Computed values

At the harmonic transition-state theory on RPBE//rev-vdW-DF2 level, the reaction Al(CH3CH(CH2)CH3)Cl2* → Al(CH3CH(CH2)CH3)Cl* + Cl* on Al/Cu-terminated η2-CuAl(001) (axes b < c < a) shows a decadic logarithm of the forward rate coefficient in s⁻¹ at 200 °C of 6.2, a decadic logarithm of the forward rate coefficient in s⁻¹ at 300 °C of 7.4, a decadic logarithm of the forward rate coefficient in s⁻¹ at 400 °C of 8.2, a log₁₀(k_−1/s⁻¹), reverse step, per site with θ = 1 for each reacting adsorbate, T = 300 °C of 7.9 and a log10 of the reaction probability per incident gas molecule at 300 °C of -1.4.

According to harmonic transition-state theory on r2SCAN+rVV10//rev-vdW-DF2, the reaction Cu(P(CH3)3)(Cp)* → Cu(P(CH3)3)* + (Cp)* on Al-terminated θ-CuAl2(001) precovered with 2.7 CH3CH(CH2)CH3 per nm² (1.83 nm² cell) (remark: the same calculation in rev-vdW-DF2 missed its lab check on clean surfaces' barriers; the surface itself rearranges; a bond is so stretched that an adsorbate may be little more than its pieces; the layer rearranges into a higher form than its reference, and a lower one may exist; the saddle has no imaginary mode on a rigid slab; the search may have missed a lower arrangement of the layer; may be too fast, as any rise to the separated fragments isn't counted) has a decadic logarithm of the forward rate coefficient in s⁻¹ at 200 °C of 9.5, a decadic logarithm of the forward rate coefficient in s⁻¹ at 300 °C of 10.0 and a decadic logarithm of the forward rate coefficient in s⁻¹ at 400 °C of 10.4.

At the harmonic transition-state theory on optB88-vdW//rev-vdW-DF2 level, the reaction Ir(C2H4)2(acac)* → Ir(CH3C(O)CC(CH3)O)(C2H4)2* + H* on Ir(211) precovered with 5.5 H per nm² (1.82 nm² cell, acac: acetylacetonate) (remark: the same calculation in rev-vdW-DF2 missed its lab check on clean surfaces' barriers; may be too fast, as any rise to the separated fragments isn't counted) shows a decadic logarithm of the forward rate coefficient in s⁻¹ at 200 °C of 3.0, a decadic logarithm of the forward rate coefficient in s⁻¹ at 300 °C of 4.9, a decadic logarithm of the forward rate coefficient in s⁻¹ at 400 °C of 6.2 and a log10 γ (reaction probability per gas-phase collision with the surface, no blocking by the layer, 300 °C) of 0.0.

According to harmonic transition-state theory on optB88-vdW//rev-vdW-DF2, the reaction Ru(cymene)(chd)* → Ru(cyclo[CH2CHCHCHCHCH])(cymene)* + H* on Ru(0001) precovered with 5.0 O per nm² (1.59 nm² cell, chd: 1,3-cyclohexadiene, cymene: p-cymene) (remark: the same calculation in rev-vdW-DF2 missed its lab check on clean surfaces' barriers; may be too fast, as any rise to the separated fragments isn't counted) has a decadic logarithm of the forward rate coefficient in s⁻¹ at 200 °C of 3.9, a decadic logarithm of the forward rate coefficient in s⁻¹ at 300 °C of 5.5 and a decadic logarithm of the forward rate coefficient in s⁻¹ at 400 °C of 6.7.